Simulation summary

Formula  Space group  Method  Formation energy [eV/atom]
BaAu4In4  P4_2/nmc  r2SCAN  -0.50
Al5As3S3  Pmc2_1  r2SCAN+rVV10  -0.87
MgHfS2  P6_3/mmc  r2SCAN  -1.53
Ti2InB2  P-6m2  r2SCAN  -0.80